Simulation summary

Formula	Symmetry	Case	Functional	Electron band mass [m₀]
O6Si2SrZn	R-3	on the lattice of SrZnC2O6	r²SCAN	0.44